compound	case	theory	remark	charge transition level ε(-1/-2) relative to the VBM at -2% biaxial strain in the (001) plane, most favorable defect orientation [eV]
AlAs (aluminum arsenide)	Te<sub>As</sub>–V<sub>Al</sub> complex, charge-state-specific ground-state geometry	HSE06	it may have changed its form; not checked against measurements	1.032